DFT results

| compound | symmetry | case | experiment | method | remark | result |
|---|---|---|---|---|---|---|
| Pb3Y5 | P63/mcm | - | - | PBEsol | - | DOS within ~0.4 eV of EF 0.683 states/eV per atom |
| HfNbCN | C2 | - | - | r²SCAN+D3(BJ) | - | DOS within ~0.4 eV of EF 0.305 states/eV per atom; ΔE relative to the R3m configuration -2.472 meV/atom |
| rock-salt HfN | Fm-3m | - | formation enthalpy -1.91 eV/atom (B1, 298 K) | LDA | - | formation enthalpy -2.21 eV/atom |
| Zn7Se2Te5 | R3m | -2.4% biaxial strain in the (0001) plane, other dimensions held | - | PBE | - | mean nearest-neighbor separation 2.552 Å; shortest Zn nearest-neighbour distance 2.460 Å; largest Zn–ligand distance in the first coordination shell 2.650 Å |
| KYTiO4 | P4/nmm | - | - | PBEsol | - | formation enthalpy -3.10 eV/atom |
| Bi3As5 | R3m | at 1 GPa | - | PBE+D3 | - | calculated E_gap 0.00 eV |
| Ga3B3N5As | P3m1 | - | - | rev-vdW-DF2 | - | DOS within ~0.4 eV of EF 0.117 states/eV per atom |
| VTiO4 | Pc | +3.38% shear strain between [001] and [010] | - | PBEsol | - | mean nearest-neighbor separation 1.851 Å; shortest Ti nearest-neighbour distance 1.825 Å; largest Ti–ligand distance in the first coordination shell 2.180 Å |
| PbSi9 | R3m | - | - | PET-MAD-S 1.6 (machine-learned potential) | - | volume 21.9 A^3/atom |
| Al2LaRbGe2 | Pmm2 | - | - | PBEsol | - | volume 25.6 A^3/atom |
| WSTe | P-6m2 | +2.4% biaxial strain in the (0001) plane, other dimensions held | - | PET-MAD-S 1.6+D3(BJ) (machine-learned potential) | - | lowest optical-branch frequency at the BZ center (negative for an imaginary mode) 18.15 cm-1 |
| Sn2Si2CGe3 | R3m | -1% biaxial strain in the (0001) plane | - | PBEsol | - | volume 21.1 A^3/atom |
| SnSi2 | Imm2 | - | - | PBE | - | unit cell dimension a 4.137 Å; lattice parameter b 12.41 Å; unit cell dimension c 5.870 Å; density ρ 3.854 g/cm³; mean nearest-neighbor separation 2.455 Å; minimum pair distance r_min around Sn sites 2.595 Å |
| Al2PtTi | Fm-3m | - | - | PET-OMat-S (machine-learned potential) | - | volume 15.2 A^3/atom |
| Zr3GeO8 | P-43m | - | - | PBEsol | - | calculated E_gap 4.05 eV |
| Al5CuNbW | P4/mmm | - | - | PBEsol | doubtful: it includes the strain energy of another functional's geometry | formation enthalpy -0.18 eV/atom |